DFT results

We ran PBEsol+DMFT on CuNi$_3$ in R$\bar{3}$m, No. 166 and found that its largest paramagnetic-state d-shell local moment at long times is 0.325 Bohr magnetons, its highest instantaneous on-site magnetic moment of the d electrons is 1.041 Bohr magnetons and its mass enhancement factor is 2.199. When NiPt$_2$Fe$_3$(1 1 0) surface in P4/mmm, No. 123 (11.2 Å film) is calculated with HISS, the work function φ is 4.63 eV. We ran WC on MoTi$_3$Si$_4$(0 1 0) surface in Cmc2$_1$, No. 36 (9.9 Å film) and found that its work function φ is 4.02 eV. We ran r²SCAN on a neutral Cr vacancy (next to 2 Cr and 10 Ni) in Cr3Ni5 in Cmmm (32-atom cell) and found that its D(E) averaged from about 0.4 eV below to about 0.4 eV above E$_F$ is 1.054 states/eV per atom, its spin polarization around the Fermi energy is 41.62 %, its net spin magnetic moment per cell is 35.46 Bohr magnetons and its maximum spin magnetic moment on a single atom is 2.708 Bohr magnetons. When a freestanding sheet of Ge$_3$As$_2$P in C2/m, No. 12 (1 layer) is calculated with r²SCAN+rVV10, the theoretical lowest direct bandgap is 1.971 eV. We ran BEEF-vdW on As on the Sb site in Sc$_4$SbTe$_3$ in Cmmm, No. 65 (1 in 4) and found that its D(E) averaged from about 0.4 eV below to about 0.4 eV above E$_F$ is 0.695 states/eV per atom. When ordered Ta$_{0.5}$Nb$_{0.5}$Au in Cmm2, No. 35 is calculated with MS-B86bl (remark: doubtful: it includes the strain energy of another functional's geometry), the formation energy is -0.15 eV per atom. When Ge on the Ga site in Ga$_2$Sc$_6$N in Fm$\bar{3}$m, No. 225 (1 in 8) is calculated with r²SCAN, the a is 8.768 angstrom, the mean distance between the dopant and its 12 nearest neighbours is 3.098 angstrom and the volume change per atom is -0.227 %. When CrPdAg2 in P4/mmm is calculated with GGA-PBEsol, the volume per atom is 15.6 Å^3/atom. When Mn3SiGe in R-3m is calculated with LDA, the D(E) averaged from about 0.4 eV below to about 0.4 eV above E$_F$ is 1.221 states/eV per atom, the spin polarization around the Fermi energy is 35.16 % and the maximum spin magnetic moment on a single atom is 1.349 Bohr magnetons. We ran r²SCAN on Hf substituting for Nb (next to 1 C and 5 N) in Ti5Nb3C2N6 in Pm (1 in 6) (remark: doubtful) and found that its substitution energy E$_{sub}$ is -1.33 eV. When Bi$_2$RuCaO$_8$ in P2/m, No. 10 is calculated with HSE06, the D(E) averaged from about 0.4 eV below to about 0.4 eV above E$_F$ is 0.206 states/eV per atom. When Ge on the Co site in C15 Co$_2$Ti (1 in 16) is calculated with OFR2 (remark: doubtful: it includes the strain energy of another functional's geometry), the substitution energy E$_{sub}$ is -0.75 eV. We ran SCAN+rVV10 on Fe$_2$Mo$_3$Cr in Amm2, No. 38 (remark: doubtful) and found that its net magnetization is 0.66 μB per atom. We ran PET-OMAD-S (machine-learned potential) on BiSnAu$_2$(11$\bar{2}$0) surface in P$\bar{6}$m2, No. 187 (6.7 Å film) and found that its γ$_{surf}$ is 0.64 J m-2. When In on the Hf site in Zn$_3$Hf$_3$N in Fd$\bar{3}$m, No. 227 (1 in 12) is calculated with rev-vdW-DF2, the D(E) averaged from about 0.4 eV below to about 0.4 eV above E$_F$ is 0.534 states/eV per atom.